DFT results

scalar-relativistic LDA gives an isolated B⁰–Tl⁰ atom pair (lowest electronic state obtained, classical binary collision, repulsive part of the potential only, energy in the centre-of-mass frame) (remark: not checked against measurements) an elastic momentum-transfer cross section Q_m at 100 eV of 2.78 Å², an elastic momentum-transfer cross section Q_m at 300 eV of 1.62 Å², an elastic momentum-transfer cross section Q_m at 1000 eV of 0.784 Å² and an elastic momentum-transfer cross section Q_m at 3000 eV of 0.354 Å². scalar-relativistic PBE0 predicts that an isolated pair of neutral C and N atoms (lowest electronic state found, classical scattering by the repulsive part of the potential, by centre-of-mass energy) (remark: not checked against measurements) has an elastic momentum-transfer cross section Q_m at 100 eV of 1.13 Å², an elastic momentum-transfer cross section Q_m at 300 eV of 0.579 Å², an elastic momentum-transfer cross section Q_m at 1000 eV of 0.204 Å² and an elastic momentum-transfer cross section Q_m at 3000 eV of 0.0664 Å². scalar-relativistic PBE0 gives an isolated H⁰–Sr⁰ atom pair (lowest electronic state obtained, classical binary collision, repulsive part of the potential only, energy in the centre-of-mass frame) (remark: not checked against measurements) an elastic momentum-transfer cross section Q_m at 100 eV of 1.12 Å², an elastic momentum-transfer cross section Q_m at 300 eV of 0.479 Å², an elastic momentum-transfer cross section Q_m at 1000 eV of 0.156 Å² and an elastic momentum-transfer cross section Q_m at 3000 eV of 0.0493 Å². scalar-relativistic PBE0 gives an isolated P⁰–K⁰ atom pair (lowest electronic state obtained, classical binary collision, repulsive part of the potential only, energy in the centre-of-mass frame) (remark: not checked against measurements) an elastic momentum-transfer cross section Q_m at 100 eV of 3.38 Å², an elastic momentum-transfer cross section Q_m at 300 eV of 1.91 Å², an elastic momentum-transfer cross section Q_m at 1000 eV of 0.814 Å² and an elastic momentum-transfer cross section Q_m at 3000 eV of 0.351 Å².